Formula	Space group	System	observed	Method	Result
SrCo$_2$AlO$_6$	C2/m, #12	-	-	DFT-r2SCAN	calculated density 4.59 g/cm³; signed distance to the hull of all other phases (positive above) 21 meV/atom; crystal binding energy relative to isolated atoms 5.38 eV per atom
ordered PtBr$_{0.5}$Cl$_{1.5}$	P1, #1	-	-	r²SCAN+D4	enthalpy of formation -0.5 eV per atom
Ta$_3$Re$_2$C$_3$	I4/mmm, #139	-	-	DFT-PBE	calculated density 16.15 g/cm³; signed distance to the hull of all other phases (positive above) -46 meV/atom; crystal binding energy relative to isolated atoms 8.45 eV per atom; density of states at the Fermi level 0.23 per eV per atom
LaBiOSe$_2$	P2$_1$/m, #11	-	-	DFT-HSE06	calculated band gap 1.0 eV
P2S6Br2	Aea2	-	-	r²SCAN+D4	enthalpy of formation -0.2 eV per atom
CuAl$_3$TaN$_5$	R3m, #160	-	-	DFT-HSE06	enthalpy of formation -1.1 eV per atom
ZnRh$_2$O$_4$	Fd$\bar{3}$m, #227	-	optical gap = 2.1 eV (absorption onset, p-type)	DFT-HSE06	calculated minimum direct band gap 2.92 eV
W$_2$TcIr	Pmm2, #25	(001) surface plane	-	DFT-r2SCAN	surface energy 2.5 J/m2
Ba$_2$HfTiO$_6$	P4mm, #99	-	-	DFT-r2SCAN	shear modulus 101 GPa; E 249 GPa
Sc2NiRh	Fm-3m	(111) surface, no spin	-	DFT-r2SCAN	surface energy 1.6 J/m2
Ba(N$_3$)$_2$	P2$_1$/m, #11	-	-	r²SCAN+rVV10	calculated band gap 4.2 eV
Ba$_3$In$_2$P$_4$	Pnnm, #58	start: r²SCAN	-	G0W0 from r²SCAN	smallest vertical quasi-particle gap at the G₀W₀ level with an r²SCAN reference 1.23 eV; r2SCAN-based G0W0 direct–fundamental gap difference 0.00 eV
ScTiO$_3$	Pnma, #62	-	-	DFT-r2SCAN	enthalpy of formation -3.4 eV per atom
Rb$_2$K$_4$S$_3$	Ama2, #40	-	-	DFT-r2SCAN	total magnetic moment per atom 0.0 μ_B/atom
LaGdAu$_2$	Fm$\bar{3}$m, #225	-	-	DFT-r2SCAN	enthalpy of formation -0.8 eV per atom
Ni$_4$MnO$_5$	I4/m, #87	-	-	r²SCAN+U fit to orders	width of the magnon spectrum from mapping the energies of magnetic orders onto a spin model 130 meV; θ$_{CW}$ (fit to energies of magnetic configurations) -220 K; magnon velocity from energy mapping 22.8 km s⁻¹; mean-field Néel temperature T_N from energy mapping 450 K
Cs$_2$Co$_2$O$_5$	R$\bar{3}$m, #166	-	-	DFT-HSE06	maximum local moment m$_{max}$ 2.86 Bohr magnetons; spontaneous magnetization 0.00 T; energy gain of the FM state over the most stable alternative spin configuration -364 meV per magnetic atom
TiMn$_2$	P6$_3$/mmc, #194	no spin	-	DFT-r2SCAN	calculated density 7.06 g/cm³; crystal binding energy relative to isolated atoms 3.70 eV per atom; density of states at the Fermi level 1.199 per eV per atom
TlInO$_2$	R$\bar{3}$m, #166	-	-	r²SCAN+rVV10	total magnetic moment per atom 0.0 μ_B/atom
CsSbTe$_2$	R$\bar{3}$m, #166	-	-	r²SCAN+rVV10	shear modulus 16.7 GPa; E 42 GPa
Be$_2$NbN$_3$	Cc, #9	-	-	DFT-r2SCAN	signed distance to the hull of all other phases (positive above) 20 meV/atom
NaMnO$_2$	Cmcm, #63	-	-	r²SCAN+U	enthalpy of formation -2.0 eV per atom
TiCo$_3$B$_2$	P6/mmm, #191	no spin	-	DFT-r2SCAN	calculated density 7.12 g/cm³; crystal binding energy relative to isolated atoms 5.57 eV per atom; density of states at the Fermi level 0.63 per eV per atom
La2MgMnO6	P21/c	-	-	DFT-PBE	total magnetic moment per atom 0.0 μ_B/atom
GeP$_2$	Pnma, #62	-	-	DFT-r2SCAN	total magnetic moment per atom 0.0 μ_B/atom
Li$_2$O$_2$·2H$_2$O	Immm, #71	-	-	DFT-r2SCAN	volume per atom 10 Å³/atom
MnSe$_2$O$_5$	C2/c, #15	-	-	r²SCAN+U	maximum local moment m$_{max}$ 4.26 Bohr magnetons; spontaneous magnetization 0.00 T; energy gain of the FM state over the most stable alternative spin configuration -3 meV per magnetic atom
BaSrPb	Pnma	-	-	r²SCAN+rVV10	bulk modulus B 25 GPa
glaserite-type K$_3$LuV$_2$O$_8$	-	-	-	DFT-PBE	calculated band gap 3.4 eV
RbNaLu$_2$Se$_4$	R$\bar{3}$m, #166	-	-	r²SCAN+rVV10	volume per atom 26 Å³/atom
BaSrHf2O6	I-42m	-	-	DFT-PBE	total magnetic moment per atom 0.0 μ_B/atom
CoN	F-43m	-	-	DFT-HSE06	calculated band gap 0.0 eV